Calculated properties

Task: estimate the PET-OMat-S (machine-learned potential) result for the neutral Te vacancy in ordered Mg0.25Cd0.75Te (space group I-42m, No. 121) (32-atom cell, μi = μi(pure element)).
Answer: formation enthalpy 2.7 eV

Q: What does vdW-DF3-opt1 give for a neutral Pb vacancy (site 1 of 4) in Pb7S2Se5 (space group C2/m) (42-atom cell, from the pure elements) (remark: doubtful: it includes the strain energy of another functional's geometry)?
A: The formation enthalpy is 2.4 eV.

Q: What does OFR2 give for a neutral Se antisite on the Te site (site 1 of 4) in ordered Hf0.6Zr0.4Se1.2Te0.8 (space group P3m1, No. 156) (45-atom cell, μi = μi(pure element)) (remark: doubtful: it includes the strain energy of another functional's geometry)?
A: The formation enthalpy is -0.8 eV.

Task: estimate the r²SCAN result for the neutral Mg vacancy (next to 1 S and 3 Se) in Mg3Zn4S2Se5 (space group R3m, No. 160) (42-atom cell, μi = μi(pure element)).
Answer: formation enthalpy 5.5 eV

Task: estimate the MACE-MPA-0 (machine-learned potential) result for the neutral Cs vacancy in CsLa2CuSe4 (space group Cmcm, No. 63) (32-atom cell, μi = μi(pure element)).
Answer: formation enthalpy 2.4 eV

Task: estimate the LDA result for the neutral W vacancy in Ta2NbWS8 (space group P3m1, No. 156) (48-atom cell, μi = μi(pure element)) (remark: doubtful: it includes the strain energy of another functional's geometry).
Answer: formation enthalpy 6.3 eV

Q: What does r²SCAN give for a neutral Zr antisite on the Mn site in HfZrMnFe (space group F-43m, No. 216) (32-atom cell, μi = μi(pure element)) (remark: doubtful: it includes the strain energy of another functional's geometry)?
A: The formation enthalpy is 2.1 eV.

Q: What does r²SCAN give for the neutral Cu vacancy in haydeeite (MgH6Cu3O6Cl2) (36-atom cell, μi = μi(pure element))?
A: The formation enthalpy is 3.1 eV.

Task: estimate the r2SCAN+D3(BJ)-ATM result for a neutral Si vacancy in ZrRu2Si2 (space group I4/mmm) (25-atom cell, from the pure elements) (remark: doubtful: it includes the strain energy of another functional's geometry).
Answer: formation enthalpy 3.9 eV

Q: What does PET-OMat-S+D3(BJ) (machine-learned potential) give for the neutral In vacancy (site 3 of 7) in ordered In0.875Ga0.125Se0.5S0.5 (space group P1, No. 1) (32-atom cell, μi = μi(pure element))?
A: The formation enthalpy is 2.2 eV.

Q: What does GGA-PBEsol give for a neutral In antisite on the Te site (next to 2 In, 1 La and 3 Sr) in Sr2LaInTe4 (space group P2/m, No. 10) (32-atom cell, μi = μi(pure element))?
A: The formation enthalpy is 3.2 eV.

Task: estimate the PET-MAD-S 1.6 (machine-learned potential) result for the neutral C vacancy (site 4 of 5) in NbSi4C5 (space group R3m, No. 160) (40-atom cell, μi = μi(pure element)).
Answer: formation enthalpy 2.4 eV

Q: What does AM05 give for a neutral Sn antisite on the Tl site in Tl2Sn2S3 (space group C2/c, No. 15) (28-atom cell, μi = μi(pure element)) (remark: doubtful: it includes the strain energy of another functional's geometry)?
A: The formation enthalpy is 0.6 eV.

Q: What does GGA-PBEsol give for a neutral Pt antisite on the Au site in Ca2PtAu (space group Amm2, No. 38) (24-atom cell, μi = μi(pure element))?
A: The formation enthalpy is -0.1 eV.

Q: What does rVV10 give for the neutral Ge vacancy (site 5 of 8) in ordered GeS0.125Se0.375Te0.5 (space group Pm, No. 6) (32-atom cell, μi = μi(pure element))?
A: The formation enthalpy is 1.1 eV.

Q: What does HSE give for a neutral Rh antisite on the Sb site in Zr6RhSb2 (space group P31m, No. 157) (27-atom cell, μi = μi(pure element)) (remark: doubtful: it includes the strain energy of another functional's geometry)?
A: The formation enthalpy is 1.7 eV.